First-principles data

formula & space group & system & method & remark & electron affinity [eV] \\
\hline
Mo$_2$TiS$_5$Se & - & two-dimensional crystal & WC & - & 5.97 \\
Ga2Al3N5 & C2/m & (100) surface, 9.8 Å film & HSE06 & - & 2.30 \\
ThCrS3 & Pnma & (100) surface, 3.5 Å film & r2SCAN & not the ground state & 4.01 \\
InAl3PAs3 & P3m1 & (11-20) surface, 8.1 Å film & PBEsol & - & 3.87 \\
ordered RbAuSe$_{0.5}$Te$_{0.5}$ & Amm2 & (010) surface, 3.5 Å slab & r2SCAN & doubtful: the cells may differ in a second way, such as a distortion that only some of them made, so their differences needn't come from the stated change & 2.26 \\
ZnPbSeTe & - & two-dimensional crystal & PBEsol & doubtful & 4.33 \\
AlSiTe & R$\bar{3}$m & two-dimensional crystal, 2-layer & LDA & - & 3.57 \\
SrHOBr & P6$_3$mc & (11$\bar{2}$0) surface, 8.3 Å slab & MS-PBEl & - & 1.30 \\
WMo2Se3Te3 & - & sheet & vdW-DF-C09 & doubtful & 3.68 \\
SrGeN2 & P21/c & (001) surface, 5.2 Å film & optB88-vdW & - & 2.20 \\
Al$_2$GaAs$_3$ & Pmn2$_1$ & (100) surface, 8.0 Å slab & r2SCAN & - & 4.06 \\
Zn3S2Te & P63mc & (10-10) surface, 10.3 Å film & optPBE-vdW & - & 4.36 \\
NaCl-type RaO & - & (110) surface, 4.0 Å slab & SCAN+rVV10 & - & 1.15 \\
NiGeO$_3$ & R$\bar{3}$ & (11$\bar{2}$0) surface, 9.9 Å slab & HSE06 & - & 4.40 \\
SnSrS$_2$ & P2$_1$/m & (010) surface, 6.2 Å slab & PBEsol & - & 3.82 \\
PtOF2 & - & Se substituting for F (2-fold site) in a sheet, 1 in 16 & r²SCAN+D3(BJ)-ATM & doubtful & 7.23 \\